Formula & Space group & Functional & Result & experimental value \\
\hline
Sc$_{2}$AlN & C2/c & r2SCAN & density 3.37 g/cm³; energy above competing phases 117 meV/atom; cohesive energy 5.35 eV/atom; states at Fermi level 0.33 per eV per atom & - \\
CaCd$_{2}$ZnSe$_{4}$ & I$\bar{4}$2m & r2SCAN+rVV10 & density 4.77 g/cm³; energy above competing phases 110 meV/atom; cohesive energy 3.22 eV/atom & - \\
LiSc$_{3}$Rh$_{4}$ & R$\bar{3}$m & r2SCAN & density 7.38 g/cm³; energy above competing phases -3 meV/atom; cohesive energy 5.30 eV/atom; states at Fermi level 0.38 per eV per atom & - \\
PrFeGe3 & I4mm & r2SCAN & density 7.29 g/cm³; energy above competing phases 56 meV/atom; states at Fermi level 0.30 per eV per atom & - \\
Mg2Al2Se5 & P-3m1 & vdW-DF3-opt2 & density 3.94 g/cm³; energy above competing phases 21 meV/atom & - \\
rock-salt InAs & Fm-3m & r2SCAN & density 6.86 g/cm³; energy above competing phases 241 meV/atom; cohesive energy 2.78 eV/atom; states at Fermi level 0.58 per eV per atom & InAs (F-43m): density = 5.5 g/cm³ (solid at its melting point); InAs (sphalerite, F-43m): cohesive energy = 139.8 kcal/mol (heat of atomization from formation and evaporation heats) \\
Sc4S3 & Cmmm & r2SCAN & density 3.41 g/cm³; energy above competing phases 11 meV/atom; states at Fermi level 0.47 per eV per atom & - \\
Sr$_{4}$MgIn$_{3}$ & R$\bar{3}$m & r2SCAN & density 4.39 g/cm³; energy above competing phases 29 meV/atom; cohesive energy 2.44 eV/atom; states at Fermi level 0.49 per eV per atom & - \\
HoMnGe & Pnma & r2SCAN & density 8.25 g/cm³; energy above competing phases -18 meV/atom; states at Fermi level 0.48 per eV per atom & - \\
alpha-copper indium selenide & - & r2SCAN & density 5.68 g/cm³; energy above competing phases -35 meV/atom; cohesive energy 3.40 eV/atom & density = 5.65 g/cm³ (298 K), cohesive energy = 3.239 eV per atom (heat of atomization) \\
CuCd$_{2}$AlS$_{4}$ & I$\bar{4}$ & r2SCAN & density 4.27 g/cm³; energy above competing phases 7 meV/atom; cohesive energy 3.56 eV/atom & - \\
Au$_{5}$Si$_{2}$ & Cmcm & r2SCAN & density 13.79 g/cm³; energy above competing phases 155 meV/atom; cohesive energy 3.61 eV/atom; states at Fermi level 0.37 per eV per atom & - \\
LaAu$_{2}$Bi & P6$_{3}$/mmc & r2SCAN+rVV10 & density 12.34 g/cm³; energy above competing phases 5 meV/atom; cohesive energy 4.35 eV/atom; states at Fermi level 0.24 per eV per atom & - \\
ScAg2Al & Fm-3m & r2SCAN & density 6.77 g/cm³; energy above competing phases -11 meV/atom; cohesive energy 3.67 eV/atom; states at Fermi level 0.37 per eV per atom & - \\
InSe3 & P1 & rev-vdW-DF2 & density 5.06 g/cm³; energy above competing phases 57 meV/atom & - \\
Cs$_{2}$Sb$_{3}$Te$_{6}$ & C2/m & r2SCAN+rVV10 & density 5.23 g/cm³; energy above competing phases 48 meV/atom; cohesive energy 2.73 eV/atom; states at Fermi level 0.49 per eV per atom & - \\